{"compound": "orthorhombic ZnGdCsTeSe2", "space_group": "Cmcm", "method": "r²SCAN+rVV10", "average spin moment m_s per Gd site including the moments it induces [μB]": 7}
{"compound": "tetragonal Ga2RuHf2", "space_group": "P4/mbm", "method": "r²SCAN", "average spin moment m_s per Ru site including the moments it induces [μB]": 0.21}
{"compound": "trigonal Cd2LiRb3F9", "space_group": "P-3m1", "method": "r²SCAN", "average spin moment m_s per Cd site including the moments it induces [μB]": 0.17}
{"compound": "BaDy2CoO5", "space_group": "Immm", "method": "r²SCAN", "average spin moment m_s per Co site including the moments it induces [μB]": 2.91}
{"compound": "tetragonal Mg2EuH6", "space_group": "P4/mmm", "method": "r²SCAN+U", "average spin moment m_s per Eu site including the moments it induces [μB]": 7}
{"compound": "tetragonal RuMgLaRaO6", "space_group": "I-4", "method": "r²SCAN", "average spin moment m_s per Ru site including the moments it induces [μB]": 2.91}
{"compound": "tetragonal Pt5PdRh4", "space_group": "P4/mmm", "method": "r²SCAN", "average spin moment m_s per Pd site including the moments it induces [μB]": 0.27}
{"compound": "Sc2CrC3", "space_group": "Pbam", "method": "r²SCAN", "average spin moment m_s per Cr site including the moments it induces [μB]": 1.1}